Q: What does r²SCAN+rVV10 give for a Cl atom (bonded to Si and Co of the surface) of reacted HfCl4 (split into Cl3Hf (on Co and Si) and Cl (on Co and Si)) on pristine CoSi2(111) terminated by a complete Si–Co–Si triple layer (adsorbed at a surface density of 0.91 × 10¹⁴ per cm²) (remark: other products may be lower)?
A: The bond length between adsorbate Cl and surface Si is 2.16 Å, the bond length between adsorbate Cl and surface Co is 2.42 Å and the z − z(top heavy atom of the adsorbate-free surface) is 1.6 Å.

Task: estimate the r²SCAN+rVV10 result for a Cl atom (bonded to Si; one of 2 alike) of intact adsorbed SiH2Cl2 on Ir(111) surface with a 1/4 ML (2×2) oxygen overlayer in fcc hollow sites (adsorbed at a surface density of 0.98 × 10¹⁴ per cm²) (remark: at best metastable, as a reacted form is lower).
Answer: bond distance R(Cl–Si) 2.02 Å and z − z(top heavy atom of the adsorbate-free surface) 2.3 Å

Q: What does r²SCAN+rVV10 give for a Cl atom (in a molecule with no bond to the surface; bonded to Si; accepting an H bond from O) of intact adsorbed SiMe3Cl on non-crystalline Al2O3 carrying 7.2 OH per nm² of surface (adsorbed at a surface density of 0.90 × 10¹⁴ per cm²) (remark: one small patch, and a learned potential made the glass; the surface is metastable, as it has a lower form; at best metastable, as a reacted form is lower)?
A: The bond distance R(Cl–Si) is 2.12 Å, the hydrogen-bond distance to the H of the donor O–H group is 2.36 Å and the z − z(top heavy atom of the adsorbate-free surface) is 0.8 Å.

Task: estimate the r²SCAN+rVV10 result for a Cl atom (bonded to Si, and to Ru of the surface) of intact adsorbed SiCl2 on bare (0001)-oriented ruthenium surface (adsorbed at a surface density of 0.99 × 10¹⁴ per cm²) (remark: at best metastable, as a reacted form is lower).
Answer: bond distance R(Cl–Si) 2.22 Å, bond length between adsorbate Cl and surface Ru 2.50 Å and z − z(top heavy atom of the adsorbate-free surface) 2.5 Å

Task: estimate the r²SCAN+rVV10 result for a Cl atom (bonded to Si of the surface; one of 2 alike) of reacted Cl2 (split into 2 × Cl (on Si)) on 2×1-reconstructed Si(100) slab with both atoms of every dimer singly F-terminated (adsorbed at a surface density of 0.85 × 10¹⁴ per cm²) (remark: other products may be lower).
Answer: bond length between adsorbate Cl and surface Si 2.03 Å and z − z(top heavy atom of the adsorbate-free surface) 0.7 Å

Task: estimate the r²SCAN+rVV10 result for a Cl atom (bonded to Si of the surface) of reacted SiMe3Cl (split into C3H9Si (on Ge) and Cl (on Si)) on bare Si0.5Ge0.5(100), with buckled dimers (p(2×2)) (coverage 0.82 per nm²) (remark: one random arrangement of the alloy; other products may be lower).
Answer: bond length between adsorbate Cl and surface Si 2.10 Å and z − z(top heavy atom of the adsorbate-free surface) 1.5 Å

Q: What does r²SCAN+rVV10 give for a Cl atom (in Cl5Si2; bonded to Si, and to Cu of the surface) of reacted Si2Cl6 (split into Cl5Si2 (on Cu) and Cl (on Cu)) on bare (111)-oriented copper surface (adsorbed at a surface density of 1.14 × 10¹⁴ per cm²) (remark: other products may be lower)?
A: The bond distance R(Cl–Si) is 2.08 Å, the bond length between adsorbate Cl and surface Cu is 2.66 Å and the z − z(top heavy atom of the adsorbate-free surface) is 2.7 Å.

Q: What does r²SCAN+rVV10 give for a Cl atom (bonded to Si of the surface) of reacted MoOCl4 (split into Cl3MoO (on Ni and Si) and Cl (on Si)) on bare (010) surface of NiSi (space group Pnma, b < a and b < c) (adsorbed at a surface density of 0.89 × 10¹⁴ per cm²) (remark: the thin slab distorts; the surface is metastable, as it has a lower form; other products may be lower)?
A: The bond length between adsorbate Cl and surface Si is 2.08 Å and the z − z(top heavy atom of the adsorbate-free surface) is 2.0 Å.

Task: estimate the r²SCAN+rVV10 result for a surface Cl atom (bonded to Si; level with the surface's top heavy atom; one of 9 alike) of β-Si3N4(0001) with 6.0 Cl and 6.0 NH per nm².
Answer: bond distance R(Cl–Si) 2.07 Å

Q: What does r²SCAN+rVV10 give for a Cl atom (bonded to Si, and to Hf of the surface) of intact adsorbed SiMe3Cl on hydroxylated m-HfO2(-111) slab with 2.3 singly coordinated and 2.3 bridge-bonded OH groups per nm² of surface (adsorbed at a surface density of 0.76 × 10¹⁴ per cm²) (remark: at best metastable, as a reacted form is lower)?
A: The bond distance R(Cl–Si) is 2.14 Å, the bond length between adsorbate Cl and surface Hf is 2.85 Å and the z − z(top heavy atom of the adsorbate-free surface) is 1.2 Å.

Task: estimate the r²SCAN+rVV10 result for a Cl atom (bonded to Si, and to In of the surface) of intact adsorbed Si2Cl6 on bare amorphous InGaZnO4 (coverage 0.86 per nm²) (remark: one small patch, and a learned potential made the glass; at best metastable, as a reacted form is lower).
Answer: bond distance R(Cl–Si) 2.15 Å, bond length between adsorbate Cl and surface In 2.74 Å and z − z(top heavy atom of the adsorbate-free surface) 0.8 Å

Q: What does r²SCAN+rVV10 give for a Cl atom (in Cl4HOSi2; bonded to Si; one of 4 alike) of the adsorbed product of the step O-Si(SiCl3)Cl2* + H2O → O-Si(SiCl3)Cl(OH)* + HCl (earlier: Si2Cl6 binds at O-H and loses Cl as HCl; SiCl3 = trichlorosilyl) on amorphous SiO2 with 4.1 OH per nm² (coverage 0.69 per nm²) (remark: one small patch, and a learned potential made the glass; the surface is metastable, as it has a lower form; the product may have lower forms)?
A: The bond distance R(Cl–Si) is 2.03 Å and the z − z(top heavy atom of the adsorbate-free surface) is 1.0 Å.